DFT results

According to DFT-PBEsol, BaYb2NiO5 (1 0 0) (space group No. 71) (thickness t = 5.5 Å) (remark: doubtful: the cells may be in different spin or electronic states, so their differences needn't come from the stated change) has a surface energy γ of 1.5 J/m^2. According to PET-MAD-S 1.6 (machine-learned potential), Pt7Ag2 (0001) (space group No. 162) (thickness t = 13.8 Å) has a surface energy γ of 1.4 J/m^2. According to DFT-PBEsol, Au2In2Bi (1 0 0) (space group No. 36) (thickness t = 8.6 Å) has a surface energy γ of 0.7 J/m^2. According to HISS, MnTiF6 (0 0 1) (space group No. 225) (thickness t = 4.0 Å) (remark: doubtful: it includes the strain energy of another functional's geometry) has a surface energy γ of 0.4 J/m^2. At the DFT-r2SCAN level, MgPt2Al (1 1 0) (space group No. 123) (thickness t = 6.1 Å) shows a surface energy γ of 1.6 J/m^2. According to DFT-HSE06, TiTaWRu (1 1 0) (space group No. 99) (thickness t = 17.7 Å) (remark: doubtful: it includes the strain energy of another functional's geometry) has a surface energy γ of 3.2 J/m^2. According to HISS, PtNi3 (10-10) (space group No. 166) (thickness t = 4.5 Å) (remark: doubtful: it includes the strain energy of another functional's geometry) has a surface energy γ of 1.6 J/m^2. According to DFT (LDA), the (001) surface of CsTl4I5 (space group Immm) (12.5 Å film) (remark: doubtful: it includes the strain energy of another functional's geometry) has a surface energy γ of 0.3 J/m^2.